[SevenNet-0 (machine-learned potential)] Ag4Tl4S6TeSe (P1), +3.6% uniaxial strain along [001], other dimensions held: energy relative to the unstrained cell = 5.646 meV/atom, uniaxial stress, positive in tension = 1.807 GPa
[PET-MAD-S 1.6 (machine-learned potential)] Zr₃NiO (#63): volume = 16.1 Å³ per atom
[MACE-MPA-0+D3(BJ) (machine-learned potential)] Rb₂SCl₄ (#139): volume = 33.0 Å³ per atom
[DFT (r2SCAN)] Cd₂SnHg₃Te₆ (#8), under 4 GPa pressure: volume = 27.0 Å³ per atom
[hybrid DFT (HSE06)] Mn₂IrCo₂PtAl₂ (#115): volume = 13.5 Å³ per atom
[hybrid DFT (HSE06)] LaLuH₂O₂S₂ (#6) (remark: doubtful): hole mass (harmonic mean over directions) = 0.544 m_e
[DFT (r2SCAN)] Cu2CaGeTe4 (I-4): formation energy = -0.42 eV per atom
[DFT (r2SCAN)] BiAsTe3 (P21/m): computed band gap = 0.69 eV
[hybrid DFT (HSE06)] Rh2Pd2SbAs (P4mm): density of states within about 0.2 eV of the Fermi level = 0.121 states/eV per atom
[DFT (PBEsol)] SnNi₄S₄ (#121): lowest optical phonon at the zone centre (negative if imaginary) = 51.84 cm⁻¹
[DFT (PBEsol)] VNi (#51): bulk modulus = 228 GPa
[AM05] Co₃Pd₂Ge₃ (#156) (remark: doubtful: it includes the strain energy of another functional's geometry): formation energy = -0.08 eV per atom
[mTASK] MgZrIrIn (#216): electron effective mass = 1.13 electron masses
[vdW-DF-C09] TiPt₂Se₄Te₂ (#8): computed band gap = 0.00 eV
[PET-OMat-S (machine-learned potential)] Zr₂CoNiSi₂ (#12): shear modulus (Hill average) = 95.54 GPa, Young's modulus (Hill average) = 238.6 GPa, Poisson's ratio (Hill average) = 0.249, longitudinal speed of sound in a polycrystal = 6.577 km/s, transverse speed of sound in a polycrystal = 3.803 km/s, elastic Debye temperature = 510.5 K
[HSEsol] Cs₃MoO₃F₃ (#146): computed band gap = 5.62 eV
[PET-OMat-S (machine-learned potential)] Sc₂MnCuSi₄ (#38): lowest optical phonon at the zone centre (negative if imaginary) = 99.87 cm⁻¹
[rVV10] C₇H₈N₄S (#4), under 2 GPa pressure: electron effective mass = 5.46 electron masses
[DFT (r2SCAN)] ZnSe (R3m): hole mass (harmonic mean over directions) = 0.337 m_e, shear modulus (Hill average) = 29.68 GPa, Young's modulus (Hill average) = 77.30 GPa, elastic constant C11 = 107.8 GPa, elastic constant C12 = 48.77 GPa; vs observed: ZnSe (F-43m): hole mass 0.6 m_e (density-of-states), shear modulus 29 GPa (polycrystal, 298 K), Young's modulus 71 GPa (298 K, Irtran 4)
[WC] Nb₃SbO₈F₄ (#25): computed band gap = 1.95 eV
[WC] Ba2NbMoO6 (Fm-3m), at 20 GPa (remark: not the ground state): largest spin moment on one atom = 0.000 μB
[DFT (r2SCAN)] NiGe₃S₄ (#47) (remark: doubtful: it includes the strain energy of another functional's geometry): formation energy = -0.18 eV per atom
[DFT (PBEsol)] Fe₆CSi₂ (#189), in the ferromagnetic phase: density of states within about 0.2 eV of the Fermi level = 0.889 states/eV per atom, spin polarisation near the Fermi level = -54.91 %, largest spin moment on one atom = 2.069 μB
[DFT (PBEsol)] hexagonal Mn₅Ge₃ (#193), biaxially strained by -1.2% in the (0001) plane: volume = 12.8 Å³ per atom